{"formula": "monoclinic Mo4SSe2Te5", "sg": "Cm", "xc": "TASK", "theoretical widest gap in the density of states around EF [eV]": 0.963, "theoretical HOMO-LUMO gap [eV]": 0.963}
{"formula": "monoclinic silver metaborate", "sg": "C2/m", "case": "Si-for-B substitution (SiB), 1 in 8", "xc": "BEEF-vdW", "theoretical widest gap in the density of states around EF [eV]": 1.380, "theoretical HOMO-LUMO gap [eV]": 0.000}